Computed values

1. Hf4Zr2C3N3 (space group Cm), +2.4% biaxial strain in the (010) plane, other dimensions held: PBE average distance from each atom to its closest neighbor 2.307 Å, shortest bond length from Zr to its first coordination sphere 2.314 Å, longest Zr bond length in the first coordination shell 2.450 Å
2. In2GaAlO6 (space group R3), -4.5% biaxial strain in the (0001) plane: PBEsol unit-cell parameter a 4.975 Å, c lattice constant 14.13 Å, crystallographic density D_x 6.947 g/cc, average distance from each atom to its closest neighbor 1.918 Å, shortest bond length from Al to its first coordination sphere 1.853 Å, longest Al bond length in the first coordination shell 1.956 Å
3. rhombohedral Al5P2As3 (space group No. 160): PBE+D3(BJ) minimum optical phonon frequency ω_min at the Γ point (imaginary modes negative) 54.94 1/cm
4. trigonal Cd2Mn2SeTe3 (space group No. 156), [1-100] axis strained uniaxially by +1.5%: PBE magnetic moment 1.2 μ_B/atom
5. hcp Hf (space group P63/mmc): r²SCAN average DOS within approximately ±0.2 eV of the Fermi level 0.672 states/eV per atom, Fermi velocity averaged over the Fermi surface 4.209 10⁵ m/s
6. 1T-PtSe2 (space group P-3m1), at 3 GPa: PBE+D3(BJ) unit-cell parameter a 3.753 Å, c lattice constant 4.670 Å, crystallographic density D_x 10.29 g/cc, average distance from each atom to its closest neighbor 2.514 Å, shortest bond length from Pt to its first coordination sphere 2.514 Å, longest Pt bond length in the first coordination shell 2.514 Å [expt.: PtSe2 (CdI2 type (C6), P-3m1) at ambient pressure: a = 3.72, c = 5.06 Å; PtSe2 (P-3m1) at ambient pressure: density 9.53 g/cm³]
7. TeSe (space group P3221), -1.6% biaxial strain in the (0001) plane: PBE+D3(BJ) energy relative to the unstrained structure 2.038 meV atom⁻¹, average in-plane stress (tensile positive) -0.720 GPa
8. tetragonal TaPV2O10 (space group No. 75): PBE atomic volume 13 Å³/atom
9. monoclinic CoNi3Si4 (space group No. 6), external pressure of 4 GPa: PBE unit-cell parameter a 5.219 Å, cell length b 3.179 Å, c lattice constant 5.704 Å, crystallographic density D_x 6.094 g/cc, average distance from each atom to its closest neighbor 2.269 Å, shortest bond length from Si to its first coordination sphere 2.255 Å
10. orthorhombic CoCu3Al3 (space group No. 44), (100) biaxial strain, ε = +2.25%: MACE-MPA-0 (machine-learned potential) atomic volume 13 Å³/atom
11. cubic tin disulfide (space group No. 227), +2.25% (001) biaxial strain, out-of-plane dimension fixed: PBE conduction-band effective mass 0.48 m₀
12. trigonal SnSi3C4 (space group No. 156), (0001) biaxial strain, ε = +0.75%: PBE strain perpendicular to the (0001) plane -0.173 %